In2CO (P-6m2) / SevenNet-l3i5 (machine-learned potential) / atomic volume: 15.8 Å^3/atom
Cu3Ni3In2Sb2 (Pmm2), (001) biaxial strain, ε = -2.4% / DFT-PBEsol / atomic volume: 15.6 Å^3/atom